formula  system  method  remark  result
a shorted capacitor of polar (Pca21) HfO2 (001) between Ti-ended TiN(111) electrodes  8 cation planes thick, rock-salt TiN strained to fit the film, abrupt single-domain model, polarization counted from cubic fluorite, with 1/2 O added for each outermost cation at its top interface  r2SCAN+rVV10  not checked against measurements  difference in average electron barrier height of the two interfaces (polarization up minus down) -0.18 eV; energy difference between polarization states (up minus down) 0.06 J m⁻²; top-electrode voltage that equalises the energies of the two polarisation states (to first order) -0.06 V
wurtzite-phase Al₀.₆₇Sc₀.₃₃N(0001) layer between two platinum (111) contacts held at the same potential  8 cation planes thick, ordered alloy with zigzag chains of the rarer cation, fcc Pt strained to fit the film, single domain, with 1/3 F added for each outermost cation at its top interface  LDA on r2SCAN+rVV10 geometries  not checked against measurements; an interface reacted  difference in average electron barrier height of the two interfaces (polarization up minus down) -0.73 eV; energy difference between polarization states (up minus down) -0.32 J m⁻²